First-principles data

r2SCAN meta-GGA predicts that Fr3RbCu4 in Pmmm (+1% biaxial strain in the (001) plane, other dimensions held) has a nearest-neighbor distance averaged over all atoms of 3.696 Å, a shortest bond length from Cu to its first coordination sphere of 3.627 Å and a longest Cu–X distance (X = first-shell neighbor) of 4.431 Å.
r2SCAN meta-GGA predicts that PbSi5Ge6 in C222 has an atomic volume of 22.7 Å^3/atom.
revPBE0 gives C4H24Cl2N8NiO8S4 in P-1 a magnetic moment of 0.04 μB/atom.
DFT (PBEsol) predicts that CoPd2Zn in P4mm (-0.75% biaxial strain in the (001) plane) has a local orbital moment on the most magnetic species of 0.085 Bohr magnetons, a strain-induced change in total energy of 0.479 meV/atom and an average in-plane stress (tensile positive) of -0.907 GPa.
PET-OMat-S (machine-learned potential) predicts that SrCa2Cu9 in R-3m (biaxially strained by -2% in the (0001) plane) has an atomic volume of 16.4 Å^3/atom.
GW (G0W0 from HSE06) predicts that LiNCO in Pm has a computed bandgap energy of 7.44 eV.
DFT (PBEsol) gives MgCd2HgTe4 in P3m1 a Debye temperature derived from elastic moduli of 153.5 K.
SevenNet-0 (machine-learned potential) predicts that Cu2Cr2O7 in C2/m (remark: doubtful: it relaxed to a cell whose proportions differ from the given one's by over 8%) has an atomic volume of 14.0 Å^3/atom.
B3LYP predicts that CdHgZn4Se6 in P3m1 has a computed bandgap energy of 1.30 eV.
HSE06 hybrid DFT gives face-centered cubic elemental rhodium (biaxially strained by +1% in the (110) plane) a computed bandgap energy of 0.00 eV. Measurements on unstrained Rh (Fm-3m) find a band gap of 0 eV (a metal, no gap).
mBEEF predicts that La5CSe4 in I4 has an atomic volume of 27.1 Å^3/atom.
r2SCAN meta-GGA predicts that Lu2S2Te in P-3m1 has an elastic modulus C33 of 104.2 GPa, an elastic modulus C44 of 41.91 GPa, a VRH Poisson's ratio of 0.334, a polycrystalline longitudinal elastic wave velocity vl of 3.831 km s⁻¹, a transverse sound velocity vt of the polycrystalline aggregate of 1.914 km s⁻¹ and a Debye temperature derived from elastic moduli of 218.2 K.